Simulation summary

| compound | symmetry | case | method | remark | result |
|---|---|---|---|---|---|
| TaWSi4 | Cmmm | on the lattice of VWSi4 | r2SCAN | - | average distance from each atom to its closest neighbor 2.584 Å; mean bond length between the Ta site and its 10 nearest neighbours 2.593 Å |
| Ca<sub>6</sub>Sb<sub>3</sub>Br<sub>2</sub>Cl | P31m | - | r2SCAN | - | mean atomic volume 36 Å^3/atom |
| BAl<sub>2</sub>N<sub>3</sub> | Immm | - | WC | - | calculated energy gap 2.4 eV |
| Pt<sub>2</sub>ZnSn | F-43m | at 12 GPa | PBEsol | - | lattice parameter a 6.256 Å; mass density 15.58 g/cc; average distance from each atom to its closest neighbor 2.709 Å; minimum first-shell coordination distance d<sub>min</sub> of Sn 2.709 Å; distance from tin to the furthest atom in its first coordination sphere 2.709 Å; volume change -6.125 % |
| Li<sub>2</sub>Ca<sub>2</sub>AsSb | P4mm | - | PET-OMat-S (machine-learned potential) | - | lowest optical phonon frequency at Γ (imaginary shown as negative) -147.4 cm-1 |
| Sr<sub>2</sub>HfZrO<sub>6</sub> | P4/mbm | +1.2% biaxial strain in the (001) plane | PBE | - | electron band mass 0.66 m₀ |
| 1T-TaSe<sub>2</sub> | - | - | PBE+D3(BJ) | without LO-TO splitting | highest optical phonon frequency at Γ 269 cm-1 |
| TaW<sub>2</sub>Mo<sub>2</sub>C<sub>5</sub> | P3m1 | P3m1 order with 7% unlike pairs | PBEsol | - | calculated energy gap 0.0 eV |
| Sn<sub>4</sub>Se<sub>5</sub>S<sub>3</sub> | Cm | Cm order with 50% unlike pairs | PBE0@PBE | - | calculated energy gap 1.9 eV |
| PbGeO<sub>4</sub> | I4<sub>1</sub>md | on the lattice of PbSiO4 | PBE | doubtful: the gap is so narrow that the bands may be inverted | hole conductivity effective mass (directional harmonic mean) 1.480 m₀ |
| La<sub>2</sub>YAl<sub>3</sub>O<sub>9</sub> | Cmmm | - | PBE | - | mean atomic volume 11 Å^3/atom |
| InGa<sub>2</sub>P<sub>3</sub> | P6<sub>3</sub>mc | on the lattice of InGa2As3 | PBE | doubtful: the gap is so narrow that the bands may be crossed or inverted | calculated min. direct gap 0.054 eV |
| In<sub>2</sub>O | Pn-3m | - | LAK | - | mean atomic volume 22 Å^3/atom |
| Mg4SSeTe2 | Pm | - | r²SCAN+rVV10 | doubtful: it includes the strain energy of another functional's geometry | ΔE vs. Pmm2 order -11.06 meV/atom |
| Mn<sub>4</sub>SeTe<sub>3</sub> | P4mm | - | rev-vdW-DF2 | - | calculated energy gap 0.3 eV |
| InGaAl₃N₅ | R3m | +1% biaxial strain in the (0001) plane | MACE-MPA-0 (machine-learned potential) | - | elastic strain energy 2.884 meV/atom; average in-plane stress (tensile positive) 3.877 GPa |